DFT results

We ran WC on In8La6ICl (I4/m, no. 87) (remark: doubtful: it includes the strain energy of another functional's geometry) and found that its ΔH_mix relative to La3In4Cl (I4/mcm) and La3In4I (I4/mcm) is -8.922 meV/atom.